Compound & Case & Method & Remark & Quadrupole coupling C_Q of ⁶⁷Zn [MHz] & Field-gradient asymmetry η \\
\hline
underdense amorphous InGaZnO$_{4}$ of density 5.53 g/cm³ & Zn atom (bonded to 5 O; 3.76 Å from the defect) at an O vacancy holding one H (charge -1; as H on metal; the missing O was bonded to 3 In and 1 Ga; nearest metals Ga at 2.0 Å, In at 2.2 Å, In at 2.3 Å, In at 2.7 Å and In at 3.0 Å) & r2SCAN & such values missed their lab check; a learned potential made the glass; metals trap two of the electrons, and in HSE06 such forms are almost never as stable as charge +1; the sign means little, as η is near 1 & -13.3 & 0.94 \\